* molybdenum phosphide (space group #187), Cu diffusion via vacancies, P-site substitutional–vacancy pair, vacancy also on the P site: optB86b-vdW on r²SCAN geometries (remark: not checked against measurements; activation energies built on it missed their lab check) barrier to migration parallel to the (001) plane 1.90 eV, upper bound on the migration barrier for three-dimensional diffusion 4.25 eV, peak energy of the highest impurity–vacancy exchange step, measured from the most strongly bound impurity–vacancy pair 1.18 eV
* Mo adatom on Al/Mo-terminated A15 Mo3Al(100), bulk-truncated surface, most stable termination: r2SCAN (remark: this method missed its lab check on pure metals' adatoms; a lower path may exist; may include the magnetism of the slab's underside; uses lower magnetic states in which it wasn't relaxed; this ideal face wouldn't be stable in equilibrium) activation barrier for surface hopping along the faster of two axes at right angles 2.18 eV, activation energy of diffusion, formation plus migration (along the faster of two perpendicular surface axes, stoichiometric crystal at 300 °C) 2.83 eV, barrier height for defect migration along the slower of two perpendicular surface axes 2.18 eV, activation energy of diffusion, formation plus migration (along the slower of two perpendicular surface axes, stoichiometric crystal at 300 °C) 2.83 eV
* hexagonal gallium nitride, diffusion of interstitial Be, path: the lowest for long-range travel within one plane, charge +2: r2SCAN (remark: not checked against measurements) migration barrier 0.82 eV
* Mo3Si (space group Pm-3n), Mo on Si's site paired with one Si vacancy: PBEsol (remark: the same calculation in r2SCAN missed its lab check on diffusion in compounds) migration barrier 3.89 eV, diffusion activation energy Q, E_f + Em, stoichiometric composition at 300 °C 8.72 eV, Em relative to the lowest metastable minimum on the path 3.21 eV
* cobalt disilicide (space group #225), Na diffusion via vacancies, Si-site substitutional–vacancy pair, vacancy also on the Si site: r2SCAN (remark: not checked against measurements; activation energies built on it missed their lab check) migration barrier in all three dimensions 2.88 eV, peak energy of the highest impurity–vacancy exchange step, measured from the most strongly bound impurity–vacancy pair 2.88 eV
* ZrSi2 (space group Cmcm), interstitial Si: RPBE (remark: the same calculation in r2SCAN missed its lab check on diffusion in compounds) energy barrier for migration in the a direction, Em 0.79 eV, sum of defect formation energy and migration barrier along a, stoichiometric crystal at 300 °C 3.61 eV, activation energy for migration along [010] 1.18 eV, Qb (formation plus migration), stoichiometric composition at 300 °C 4.00 eV, migration barrier along c 0.90 eV, defect formation energy plus migration barrier along the c axis, stoichiometric crystal at 300 °C 3.72 eV
* wurtzite AlN (space group P63mc), Ca migration by the interstitial mechanism, path: the lowest for long-range travel within one plane, charge +2: PBEsol (remark: not checked against measurements) migration barrier 0.73 eV, ΔVm (> 0 if the migration barrier rises under compression) -0.9 Å3, slope of migration energy vs. tensile biaxial strain in the (001) plane 171 meV/%, minimum strain derivative of the migration barrier over orientations, uniaxial stress along [100] (tensile strain positive) 58 meV/%, largest (most positive) strain coefficient of the migration energy among orientations, under uniaxial tension along [100] 61 meV/%
* nickel monoaluminide (space group #221), Fe diffusion via vacancies, Ni-site substitutional–vacancy pair, vacancy also on the Ni site: r2SCAN (remark: not checked against measurements; an upper bound; activation energies built on it missed their lab check) migration barrier in all three dimensions 2.85 eV, peak energy of the highest impurity–vacancy exchange step, measured from the most strongly bound impurity–vacancy pair 2.67 eV
* TiB2 (space group P6/mmm), W migration by the interstitial mechanism: RPBE on r²SCAN geometries (remark: not checked against measurements) barrier to migration parallel to the (001) plane 1.54 eV, upper bound on the migration barrier for three-dimensional diffusion 2.21 eV, E_int − E_min, with E_int for the true interstitial and E_min for the lowest-energy form, on a host site 0.91 eV, activation energy for migration as a true interstitial, with no stop on a host atom's site 0.63 eV
* diffusion of the pair of substitutional Cr and a vacancy on Al sites in bulk corundum Al2O3, defect charge -3: PBEsol (remark: not checked against measurements; no finite-size charge correction) migration energy 2.92 eV
* Cu3Al (space group Pmmn), Al on Cu's site paired with one Cu vacancy, with the a axis shorter than b: PBEsol (remark: the same calculation in r2SCAN missed its lab check on diffusion in compounds; a lower path may exist) migration barrier along c 0.95 eV, defect formation energy plus migration barrier along the c axis, stoichiometric crystal at 300 °C 2.31 eV, migration barrier along the c axis relative to the lowest metastable state on the path 0.87 eV
* diamond-cubic germanium (space group #227), diffusion of interstitial W, path: the lowest for long-range travel, charge 0: r2SCAN (remark: a change of spin could lower the barrier) migration barrier 0.61 eV
* Ta2AlC (space group #194), diffusion of interstitial Ru: optB86b-vdW on r²SCAN geometries (remark: not checked against measurements) barrier to migration parallel to the (001) plane 0.43 eV, upper bound on the migration barrier for three-dimensional diffusion 8.64 eV, formation energy of the highest transition state for Ru migration, referenced to bulk Ru 1.83 eV
* hexagonal La2O3 (space group P-3m1), Hf migration by the interstitial mechanism, path: the lowest for long-range travel within one plane, charge +4: r2SCAN (remark: not checked against measurements) migration barrier 1.52 eV, ΔVm (> 0 if the migration barrier rises under compression) 6.2 Å3, slope of migration energy vs. tensile biaxial strain in the (001) plane -43 meV/%, minimum strain derivative of the migration barrier over orientations, uniaxial stress along [100] (tensile strain positive) -65 meV/%, largest (most positive) strain coefficient of the migration energy among orientations, under uniaxial tension along [100] 42 meV/%
* diamond cubic silicon, diffusion of interstitial Na, path: the lowest for long-range travel, charge +1: PBEsol migration barrier 1.11 eV
* diffusion of the Ir vacancy in bulk CsCl-type IrAl: PBEsol (remark: not checked against measurements) migration energy 4.57 eV